First-principles data

HSE06 run on SrCaHg4 [Cm] finished: calculated band gap = 0.00 eV